First-principles data

Task: estimate the HSE06 result for a polar-face SiO₂/4H-SiC structure with one Si atom near the interface replaced by Al (interface 1 between SiO₂ and the Si face, (0001), of 4H-SiC, site 0.6 Å into the 4H-SiC, bonded to 3 C and 1 O) (remark: one site in one model; this method missed its lab check).
Answer: optical transition level for charge 0 → -1 above E_V of 4H-SiC 0.71 eV, energy gained by relaxing the defect in charge state -1 from the geometry of charge state 0 0.43 eV and configuration coordinate displacement ΔQ for the 0/-1 transition 1.0 amu^½ Å